{"compound": "orthorhombic BaLaAuSi3", "space_group": "No. 69", "method": "r²SCAN", "plasma frequency [eV]": 2.47, "root-mean-square Fermi velocity [×10⁵ m/s]": 3.26, "electrical resistivity times electron MFP [×10⁻¹⁶ Ω m²]": 28.7, "minimum plasma frequency [eV]": 1.91, "maximum Drude plasma frequency [eV]": 2.81, "best-axis ρλ [×10⁻¹⁶ Ω m²]": 22.6}
{"compound": "La6As2PS3", "space_group": "C2/m", "method": "r2SCAN+rVV10", "plasma frequency [eV]": 3.91, "root-mean-square Fermi velocity [×10⁵ m/s]": 6.64, "electrical resistivity times electron MFP [×10⁻¹⁶ Ω m²]": 22.2, "minimum plasma frequency [eV]": 3.77, "maximum Drude plasma frequency [eV]": 4.18, "best-axis ρλ [×10⁻¹⁶ Ω m²]": 19.8}
{"compound": "Ca5In2", "space_group": "R-3m", "method": "r²SCAN", "plasma frequency [eV]": 0.78, "root-mean-square Fermi velocity [×10⁵ m/s]": 2.55, "electrical resistivity times electron MFP [×10⁻¹⁶ Ω m²]": 249, "minimum plasma frequency [eV]": 0.73, "maximum Drude plasma frequency [eV]": 0.81, "best-axis ρλ [×10⁻¹⁶ Ω m²]": 226}
{"compound": "IrAuSn4", "space_group": "P4/mmm", "method": "r²SCAN", "plasma frequency [eV]": 5.13, "root-mean-square Fermi velocity [×10⁵ m/s]": 8.14, "electrical resistivity times electron MFP [×10⁻¹⁶ Ω m²]": 16.2, "minimum plasma frequency [eV]": 4.88, "maximum Drude plasma frequency [eV]": 5.60, "best-axis ρλ [×10⁻¹⁶ Ω m²]": 13.5}
{"compound": "cubic LaYGa2", "space_group": "No. 225", "method": "r²SCAN", "plasma frequency [eV]": 4.06, "root-mean-square Fermi velocity [×10⁵ m/s]": 6.09, "electrical resistivity times electron MFP [×10⁻¹⁶ Ω m²]": 20.0}
{"compound": "InTi4Te8", "space_group": "R-3m", "method": "r2SCAN+rVV10", "plasma frequency [eV]": 1.68, "root-mean-square Fermi velocity [×10⁵ m/s]": 2.73, "electrical resistivity times electron MFP [×10⁻¹⁶ Ω m²]": 50.7, "minimum plasma frequency [eV]": 0.68, "maximum Drude plasma frequency [eV]": 2.00, "best-axis ρλ [×10⁻¹⁶ Ω m²]": 36.1}
{"compound": "orthorhombic Ti2FeB2", "space_group": "No. 65", "method": "r²SCAN", "plasma frequency [eV]": 4.13, "root-mean-square Fermi velocity [×10⁵ m/s]": 4.01, "electrical resistivity times electron MFP [×10⁻¹⁶ Ω m²]": 12.3, "minimum plasma frequency [eV]": 2.55, "maximum Drude plasma frequency [eV]": 4.85, "best-axis ρλ [×10⁻¹⁶ Ω m²]": 8.85}
{"compound": "hexagonal Sr3PdSn3Bi2", "space_group": "No. 189", "method": "r2SCAN+rVV10", "plasma frequency [eV]": 3.94, "root-mean-square Fermi velocity [×10⁵ m/s]": 6.15, "electrical resistivity times electron MFP [×10⁻¹⁶ Ω m²]": 21.1, "minimum plasma frequency [eV]": 3.58, "maximum Drude plasma frequency [eV]": 4.11, "best-axis ρλ [×10⁻¹⁶ Ω m²]": 19.5}
{"compound": "monoclinic Mg2In3Ga4", "space_group": "No. 15", "method": "r²SCAN", "plasma frequency [eV]": 5.75, "root-mean-square Fermi velocity [×10⁵ m/s]": 8.64, "electrical resistivity times electron MFP [×10⁻¹⁶ Ω m²]": 13.9, "minimum plasma frequency [eV]": 5.21, "maximum Drude plasma frequency [eV]": 6.58, "best-axis ρλ [×10⁻¹⁶ Ω m²]": 11.0}
{"compound": "orthorhombic MgAgAl", "space_group": "No. 74", "method": "r²SCAN", "plasma frequency [eV]": 5.46, "root-mean-square Fermi velocity [×10⁵ m/s]": 10.1, "electrical resistivity times electron MFP [×10⁻¹⁶ Ω m²]": 17.4, "minimum plasma frequency [eV]": 5.36, "maximum Drude plasma frequency [eV]": 5.64, "best-axis ρλ [×10⁻¹⁶ Ω m²]": 15.9}
{"compound": "cubic PtGaSi", "space_group": "No. 216", "method": "r²SCAN", "plasma frequency [eV]": 7.39, "root-mean-square Fermi velocity [×10⁵ m/s]": 10.2, "electrical resistivity times electron MFP [×10⁻¹⁶ Ω m²]": 9.80}
{"compound": "monoclinic Ir2Ga5", "space_group": "No. 15", "method": "r²SCAN", "plasma frequency [eV]": 2.97, "root-mean-square Fermi velocity [×10⁵ m/s]": 5.98, "electrical resistivity times electron MFP [×10⁻¹⁶ Ω m²]": 37.0, "minimum plasma frequency [eV]": 2.06, "maximum Drude plasma frequency [eV]": 4.22, "best-axis ρλ [×10⁻¹⁶ Ω m²]": 20.4}
{"compound": "orthorhombic ThCu6", "space_group": "No. 62", "method": "r²SCAN", "plasma frequency [eV]": 3.38, "root-mean-square Fermi velocity [×10⁵ m/s]": 3.83, "electrical resistivity times electron MFP [×10⁻¹⁶ Ω m²]": 17.8, "minimum plasma frequency [eV]": 3.20, "maximum Drude plasma frequency [eV]": 3.64, "best-axis ρλ [×10⁻¹⁶ Ω m²]": 15.9}
{"compound": "tetragonal Ca2Ag4Ga3Al", "space_group": "No. 115", "method": "r²SCAN", "plasma frequency [eV]": 6.26, "root-mean-square Fermi velocity [×10⁵ m/s]": 8.18, "electrical resistivity times electron MFP [×10⁻¹⁶ Ω m²]": 10.5, "minimum plasma frequency [eV]": 5.70, "maximum Drude plasma frequency [eV]": 6.53, "best-axis ρλ [×10⁻¹⁶ Ω m²]": 9.47}
{"compound": "orthorhombic Mg7Pt2Au2", "space_group": "No. 44", "method": "r²SCAN", "plasma frequency [eV]": 5.27, "root-mean-square Fermi velocity [×10⁵ m/s]": 7.93, "electrical resistivity times electron MFP [×10⁻¹⁶ Ω m²]": 14.8, "minimum plasma frequency [eV]": 4.77, "maximum Drude plasma frequency [eV]": 5.83, "best-axis ρλ [×10⁻¹⁶ Ω m²]": 12.7}
{"compound": "CaMg4Ag2", "space_group": "Cmmm", "method": "r²SCAN", "plasma frequency [eV]": 6.53, "root-mean-square Fermi velocity [×10⁵ m/s]": 9.34, "electrical resistivity times electron MFP [×10⁻¹⁶ Ω m²]": 11.3, "minimum plasma frequency [eV]": 6.06, "maximum Drude plasma frequency [eV]": 6.78, "best-axis ρλ [×10⁻¹⁶ Ω m²]": 10.3}